- indium zinc oxide (amorphous, 1 In per 5 Zn), In atom (neighbours O at 2.13, 2.14, 2.15, 2.16 and 2.18 Å; nearest metal Zn at 2.92 Å; 4.47 Å from the defect) at interstitial H (charge 0; as H on metal; nearest metals Zn at 1.8 Å, In at 2.0 Å, Zn at 2.8 Å, Zn at 2.9 Å and Zn at 3.0 Å): DFT (r2SCAN) (remark: a learned potential made the glass; the structure isn't a minimum in HSE06; this method's Ga and In couplings were 30 to 70% too small in two measured radicals; the isotropic part lacks core polarization; this form is never the stable one in HSE06) isotropic ¹¹⁵In HFCC -22.9 MHz, smallest-magnitude principal value of the ¹¹⁵In hyperfine tensor -20.6 MHz, intermediate-magnitude principal value of the ¹¹⁵In hyperfine tensor -23.8 MHz, ¹¹⁵In hyperfine coupling tensor principal component (largest in magnitude) -24.3 MHz
- F_Ir in IrSi(011) (Si-terminated, site depth 3.5 Å), axes b < a < c, F relaxes off the site: BEEF-vdW on rescaled rev-vdW-DF2 geometries (remark: the same calculation in rev-vdW-DF2 missed its lab check on pure metals) incorporation energy of F in place of Ir (F supplied by gaseous HF minus ½ H2, displaced atom going to crystalline Ir) 2.64 eV
- hydroxylated monoclinic ZrO2(-111), with 4.5 bridging OH per nm², reaction O-[C5H13O2Si]* + MoO2Cl2 → O-MoO2Cl* + [C5H13O2Si]Cl* at a full inhibitor layer of trimethoxy(propyl)silane (bound by Si(nPr)(OMe)3 + H* → SiC5H13O2* + CH4O; 2.3 per nm²), less one molecule per cell,, 1.33 nm² cell, gas at 10 Pa: transition-state theory on optB88-vdW//r²SCAN+rVV10 (remark: not checked against measurements; with estimated vibrations) log10 of the rate constant from the adsorbed state in s⁻¹ at 400 °C -2.5
- silicon-I, C_{i}–C_{Si} center, charge 0, spin 1, about D2d symmetry, nucleus: Si with 4 Si at 2.35 Å, 3.43 Å from the atom with the most spin, mean of 8 alike: hybrid DFT (HSE06) (remark: the isotropic part lacks core polarization) ²⁹Si A-tensor principal component of least magnitude -15.4 MHz, intermediate-magnitude principal value of the ²⁹Si hyperfine tensor -15.8 MHz, ²⁹Si A-tensor eigenvalue of greatest magnitude -22.3 MHz
- gaseous ZrCp(NH2)⁻, anion of: amido(cyclopentadienyl)zirconium: ωB97M-V//ωB97X-D3(BJ) (remark: a ground state's spin is unsure) lowest-energy spin multiplicity 2
- CH3OH adsorbed on Mo/N-terminated β-Mo2N(001): detailed balance with unit sticking on rev-vdW-DF2 (remark: this method missed its lab check on binding energies) log10 of the thermal desorption rate constant k_des in s⁻¹ at 200 °C 6.4, log10 of the thermal desorption rate constant k_des in s⁻¹ at 300 °C 8.1, log10 of the thermal desorption rate constant k_des in s⁻¹ at 400 °C 9.2
- product complex of the gas-phase ligand exchange Al(CH3CH(CH3)O)(CH3)2 + Si2H6 → AlH(CH3)2 + CH3CH(CH3)OSiH2SiH3, singlet: ωB97X-D3(BJ) separation of the silicon and oxygen atoms between which the reaction forms a bond 1.71 Å, Si-O Mayer bond order (bond formed by the reaction) 0.85
- cubic Y2O3 in Ia-3, Al on Y's site next to interstitial H, in its lowest form at each charge: DD-r²SCAN (remark: not checked against measurements) relaxation volume ΔV_rel of the +2 charge state, Fermi energy at the valence band edge -5.1 Å^3, relaxation volume for q = +2, EF at the CBM 4.2 Å^3